Simulation summary

compound; space group; functional; average in-plane plasma frequency [eV]
LaTe5; P4/nmm; r2SCAN+rVV10; 8.32